| crystal | case | theory | remark | ΔH(298 K) relative to separated reactants [kJ/mol] |
|---|---|---|---|---|
| an intermediate of the gas-phase silylation Rh(Me-amd)(CO)2 + Si2H6 → Rh(SiH3)(CO)2 + SiH3N(C(CH3)(NCH3))(CH3) | singlet, whose only reacting bonds are the old Rh-N and the new Rh-Si; Me-amd: N,N'-dimethylacetamidinate | PBE0-D3(BJ)//ωB97X-D3(BJ) | not checked against measurements | -57.2 |
| reactant complex of the gas-phase abstraction Cu(dmap)2 + CH3 → Cu(CH3N(CH3)CHCH(CH3)O)(dmap) + CH4 | singlet; dmap: 1-dimethylamino-2-propoxide | PBE0-D3(BJ)//ωB97X-D3(BJ) | not checked against measurements | -28.1 |
| intermediate of the gas-phase protolysis TiCpCl3 + N2H4 → Ti(NH2NH)CpCl2 + HCl | spin singlet, having only the reactant's H-N and the product's Ti-N among the reacting bonds | PBE0-D3(BJ)//ωB97X-D3(BJ) | not checked against measurements | -28.5 |
| the product complex of the gas-phase protolysis Pt(CH3)3Cp + HBr → Pt(CH3)3Br + CpH | singlet | PW6B95-D3(BJ)//ωB97X-D3(BJ) | not checked against measurements | -41.9 |
| prereaction complex for gas-phase formation of RhHBrCl(PF₃) from RhCl(PF₃) and HBr by oxidative addition (OA) | triplet spin state | PBE0-D3(BJ)//ωB97X-D3(BJ) | not checked against measurements | -51.4 |
| entrance-channel complex of the protolysis NbI₅(g) + HN(CH₃)₂(g) → Nb(N(CH₃)₂)I4(g) + HI(g) | total electron spin 0 | PBE0-D3(BJ)//ωB97X-D3(BJ) | not checked against measurements | -98.4 |
| Ga(CH₃)₃···CF₃ pre-reaction complex for gas-phase abstraction leading to Ga(CH₂)(CH₃)₂ + CHF₃ | spin doublet | PW6B95-D3(BJ)//ωB97X-D3(BJ) | not checked against measurements | -8.4 |
| product complex of the gas-phase abstraction Ir(Me-amd)(CO)2 + O → Ir(CH3NC(CH3)NCH2)(CO)2 + OH | triplet; Me-amd: N,N'-dimethylacetamidinate | PW6B95-D3(BJ)//ωB97X-D3(BJ) | not checked against measurements | -179.7 |